First-principles data

Rb₂LiBiBr₆ (space group No. 225) by r2SCAN+rVV10 → density 4.34 g/cm^3, decomposition energy ΔE_d (compound minus competing phases) 31 meV atom⁻¹, E_coh 2.96 eV/atom
MgFeF₆ (space group No. 65) by r2SCAN+U → density 3.28 g/cm^3
La₄Al₅Si₃H₄ (space group No. 25) by DFT-PBE → density 4.57 g/cm^3, decomposition energy ΔE_d (compound minus competing phases) 29 meV atom⁻¹, E_coh 4.06 eV/atom, N(E_F) 0.47 per eV per atom
CoCrO(PO₄) (space group No. 15) by r2SCAN+U → density 4.26 g/cm^3, decomposition energy ΔE_d (compound minus competing phases) 11 meV atom⁻¹
TlPS3 (space group Immm) by DFT-PBE → density 3.99 g/cm^3, decomposition energy ΔE_d (compound minus competing phases) -23 meV atom⁻¹, E_coh 3.27 eV/atom
HS₂O₃Cl₃ (space group No. 1) by r2SCAN+rVV10 → density 2.11 g/cm^3, decomposition energy ΔE_d (compound minus competing phases) 233 meV atom⁻¹, E_coh 2.95 eV/atom
L21 Ni₂NbAl by DFT-r2SCAN → density 7.49 g/cm^3, E_coh 5.28 eV/atom, N(E_F) 0.54 per eV per atom
Li3Fe5Mo2O10 (space group P-1) by r2SCAN+U → density 5.41 g/cm^3, decomposition energy ΔE_d (compound minus competing phases) 26 meV atom⁻¹
KLuF₄ (potassium lutetium tetrafluoride) (space group No. 141) by DFT-r2SCAN → density 5.53 g/cm^3, decomposition energy ΔE_d (compound minus competing phases) 63 meV atom⁻¹, E_coh 5.33 eV/atom [experiment: KLuF4 (phase not stated): density = 5.2 g/cm³]
Na₂Sr(AsO₄)F (space group No. 140) by DFT-r2SCAN → density 4.14 g/cm^3, decomposition energy ΔE_d (compound minus competing phases) 27 meV atom⁻¹, E_coh 4.52 eV/atom
PtSnTe (space group No. 29) by DFT-r2SCAN → density 10.46 g/cm^3, decomposition energy ΔE_d (compound minus competing phases) -93 meV atom⁻¹, E_coh 4.30 eV/atom
Y₂RuZn₃ (space group No. 63) by DFT-r2SCAN → density 7.25 g/cm^3, E_coh 3.57 eV/atom, N(E_F) 0.618 per eV per atom
HoMgPdH (space group No. 189) by DFT-r2SCAN → density 7.61 g/cm^3, N(E_F) 0.422 per eV per atom
CaCuF₄ (space group No. 140) by DFT-PBE → density 3.79 g/cm^3, decomposition energy ΔE_d (compound minus competing phases) -10 meV atom⁻¹, E_coh 4.41 eV/atom
Sm₃MgC (space group No. 221) by DFT-r2SCAN → density 6.06 g/cm^3, decomposition energy ΔE_d (compound minus competing phases) 37 meV atom⁻¹, N(E_F) 0.77 per eV per atom
LiSbO3 (space group C2/m) by DFT-r2SCAN → density 5.06 g/cm^3, decomposition energy ΔE_d (compound minus competing phases) 16 meV atom⁻¹, E_coh 4.37 eV/atom